Formula	Symmetry	System	Method	Result
Mg1 O2 Ta1	C2/m, #12	-	OFR2	formation energy from the elements -2.14 eV atom⁻¹
SrPbHf2O6	Imm2	+1.5% biaxial strain in the (100) plane	GGA-PBEsol	absorption edge at α = 10 μm⁻¹ 3.884 eV; optical reflectivity at a wavelength of 589 nm 18.02 %; 589 nm refractive index 2.475; optical constant k at λ = 589 nm 0.000; 193 nm refractive index 2.102; optical constant k at λ = 193 nm 1.895